Computed values

At the rev-vdW-DF2 level, MoCpN adsorbed on Mo(110) shows a minimum Mo(ads)-Mo(surf) bond distance of 2.44 Å, a shortest interfacial C–Mo bond, adsorbate C to surface Mo of 2.28 Å, a shortest interfacial H–Mo bond, adsorbate H to surface Mo of 2.13 Å, a shortest interfacial N–Mo bond, adsorbate N to surface Mo of 2.06 Å, a longest intra-adsorbate Mo-C bond length of 2.45 Å and a maximum C–C bond distance in the adsorbate of 1.52 Å.